MACE-MPA-0 (machine-learned potential) gives nickel substituting for cobalt in B20 CoSi [P2₁3] (site fraction 1/16) an energy of substitution of 0.23 eV. MACE-MPA-0 (machine-learned potential) gives arsenic substituting for selenium in thallium vanadium selenide Tl₃VSe₄ [I-43m] (site fraction 1/16) an energy of substitution of 1.58 eV. r²SCAN+D3(BJ) gives Sb substituting for Sn in ZrSnSSe3 [P3m1] (1 in 4) an energy of substitution of 0.82 eV. PW91 predicts that nitrogen substituting for carbon in wurtzite SiC (+1.5% (0001) epitaxial strain, dopant fraction 1/18) (remark: doubtful: it includes the strain energy of another functional's geometry) has an energy of substitution of 0.56 eV. PBEsol gives indium substituting for molybdenum (site 2 of 2) in δ3-MoN (site fraction 1/16) an energy of substitution of 4.18 eV. MACE-MPA-0+D3(BJ) (machine-learned potential) predicts that Cd substituting for In (site 2 of 2) in InGaAlN3 [Cm] (1 in 6) has an energy of substitution of 1.47 eV. PBEsol gives oxygen substituting for nitrogen (site 2 of 3) in scandium indium nitride Sc₃InN₄ [Fmmm] (site fraction 1/16) (remark: doubtful: it includes the strain energy of another functional's geometry) an energy of substitution of -2.46 eV. optB86b-vdW predicts that As substituting for Se in W2S3Se [P-3m1] (1 in 6) (remark: doubtful: it includes the strain energy of another functional's geometry) has an energy of substitution of 1.52 eV. PBE+D3 predicts that silicon substituting for gallium (site 2 of 2) in gallium aluminum indium oxide Ga₂AlInO₆ [R3] (site fraction 1/8) (remark: doubtful: it includes the strain energy of another functional's geometry) has an energy of substitution of -0.15 eV. PET-MAD-S 1.6 (machine-learned potential) gives tin substituting for aluminum (site 1 of 3) in gallium aluminum phosphide GaAl₂P₃ [C222] (site fraction 1/8) an energy of substitution of 1.59 eV. LDA gives boron substituting for nitrogen (next to 2 Ti and 4 Zr) in Ti₂ZrCN₂ [I4mm] (site fraction 1/10) (remark: doubtful: it includes the strain energy of another functional's geometry) an energy of substitution of 4.19 eV. PET-OMat-S+D3(BJ) (machine-learned potential) predicts that bromine substituting for sulfur in Mg₄SSeTe₂ [Amm2] (site fraction 1/4) has an energy of substitution of 1.00 eV.